At the r²SCAN+rVV10//rev-vdW-DF2 level, c-CCCH2CH2CCHCH2CH/Rh(211) (remark: the same calculation in rev-vdW-DF2 missed its lab check; the slab's lower magnetic state isn't used) shows an energy of formation from CH4(g) and H2(g) of 7.90 eV. According to ωB97M-V//PBE0-D3(BJ), the gas-phase reaction [GaFCl2]2 → 2 GaFCl2 has a dissociation enthalpy ΔH at 298 K of 159.3 kJ mol⁻¹, a reaction Gibbs energy, ΔrG, at T = 298 K and p = 1 bar of 102 kJ mol⁻¹, a reaction Gibbs energy, ΔrG, at T = 500 K and p = 1 bar of 61 kJ mol⁻¹ and a reaction Gibbs energy, ΔrG, at T = 700 K and p = 1 bar of 20 kJ mol⁻¹. According to DFT-LDA, rutile TiO2 with 3 Ge for Ti in 8 formula units (one quasi-random cell, stress-free) (remark: not checked against measurements) has an E − [0.625 E(rutile TiO2) + 0.375 E(rutile GeO2)] of 62.4 meV per formula unit. According to HSE06 on r²SCAN geometries, an In atom (bonded to 5 O; 2.67 Å from the defect) at interstitial H (charge -1; as a hydroxyl; nearest metals Zn at 2.4 Å, In at 2.7 Å, Zn at 2.8 Å, In at 2.9 Å and In at 2.9 Å) in amorphous InGaZnO4 of low density (5.24 g/cm³) (remark: such values missed their lab check, which had only other elements; a learned potential made the glass; it may ionize in a larger cell; metals trap two of the electrons, and in HSE06 such forms are almost never as stable as charge +1) has a ¹¹⁵In C_Q of -129 MHz. At the RPBE on rescaled rev-vdW-DF2 geometries level, substitutional F at the Mo site 1.2 Å below the Si-terminated (10-11) surface of hexagonal MoSi2 (F relaxes off the site) (remark: the same calculation in rev-vdW-DF2 missed its lab check on pure metals; metastable, as the impurity lies lower away from the site) shows a formation energy of substitutional F on the Mo site relative to HF(g) − 1/2 H2(g) and Mo(s) of 1.78 eV and an energy of the impurity at this site relative to the same kind of site 4.6 Å deep (negative means more stable here) of -2.25 eV. According to RPBE on r²SCAN geometries, Mn migration by the vacancy mechanism in WC in P-6m2 (on C's site, paired with a vacancy of C) (remark: the same calculation in r2SCAN missed its lab check) has an activation energy of diffusion at a fixed vacancy concentration of 2.89 eV. At the r2SCAN meta-GGA level, W(Ti) in dititanium nitride in No. 136 (rich limits set by the pure elements or spontaneous vacancies, ignoring other compounds) (remark: not checked against measurements) shows a W impurity formation energy in the Ti-rich limit, referenced to bulk W of 1.62 eV and a W impurity formation energy in the N-rich limit, referenced to bulk W of -0.58 eV. According to ωB97M-V//ωB97X-D3(BJ), the gas-phase dissociative electron attachment e⁻ + TiCpMe2 → TiMe2 + Cp⁻ (remark: not checked against measurements) has a thermochemical threshold Eth(0 K) of 2.32 eV. According to rev-vdW-DF2, pseudomorphic Os on Zn(0001) (remark: the same calculation in r2SCAN+rVV10 missed its lab check on wetting) has a layer 1 addition energy per atom, relative to the equilibrium bulk metal (negative: wets) of 1.40 eV, a differential formation energy per atom of monolayer 2 (reference: unstrained bulk metal) of 0.17 eV, a differential formation energy per atom of monolayer 3 (reference: unstrained bulk metal) of 0.04 eV, a difference in surface energy between the 1 ML-covered and clean substrate, film atoms referenced to the bulk metal of 3.76 J m-2, a binding energy per atom of the first monolayer relative to free atoms (positive = bound) of 7.31 eV and an energy per atom for the first ML to go subsurface, under the outermost substrate layer of -0.64 eV. According to LAK, CaPd2P2 in No. 139 (remark: not checked against measurements) has a ballistic-limit conductance per cross-sectional area, current crossing the (001) plane of 0.654 ×10¹⁵ S/m², a ballistic-limit conductance per cross-sectional area, current crossing the (100) plane of 0.487 ×10¹⁵ S/m², a ballistic-limit conductance per cross-sectional area, current crossing the (110) plane of 0.499 ×10¹⁵ S/m², a ballistic-limit conductance per cross-sectional area, current crossing the (101) plane of 0.534 ×10¹⁵ S/m², a ballistic-limit conductance per cross-sectional area, current crossing the (111) plane of 0.514 ×10¹⁵ S/m² and a mean ballistic G/A, averaged over all planes of 0.565 ×10¹⁵ S/m². According to transition-state theory on HSE06-D3(BJ)//r²SCAN+rVV10, the reaction NH2* + APTES → C9H22NO3Si* + NH3 (APTES = (3-aminopropyl)triethoxysilane) on NH2/NH-terminated amorphous Si3N4 (4.3 NH2/nm², 4.3 NH/nm²) (1.16 nm² cell, gas at 10 Pa) (remark: r2SCAN+rVV10 missed its lab check on sticking probabilities; crowded by its periodic images; its edge-sharing tetrahedra may be unusually reactive; one patch of a glass that a learned potential made; the slab has a lower form; with estimated vibrations) has a log10(k/s⁻¹) from the adsorbed state at 250 °C of -1.6. At the harmonic transition-state theory on RPBE//rev-vdW-DF2 level, the reaction Cu(CF3C(O)CC(CF3)O)(cod)* → Cu(cod)* + CF3C(O)CC(CF3)O* on Al-terminated θ-CuAl2(001) (cod: 1,5-cyclooctadiene) (remark: the barrier may be far too high, as the path may not begin at the reactant's lowest pose) shows a 200 °C forward rate constant, log10(k/s⁻¹) of 13.0, a 300 °C forward rate constant, log10(k/s⁻¹) of 13.1, a 400 °C forward rate constant, log10(k/s⁻¹) of 13.1 and a log10 of the reverse reaction rate per site in s⁻¹ at unit coverages and 300 °C of 3.1.